Computed values

[r2SCAN+rVV10] (111) triclinic PdSe6I2 surface [P-1, triclinic]: surface energy = 0.19 J/m²
[DFT (r2SCAN)] orthorhombic PtErSi [Pnma, orthorhombic]: volume = 18.1 Å³ per atom